Simulation summary

When Pt2MgCa2 in No. 71 (structure optimized with r2SCAN, axes chosen so that c > b > a) is calculated with PBEsol, the ballistic conductance per unit area across the (111) plane is 0.536 ×10¹⁵ S/m².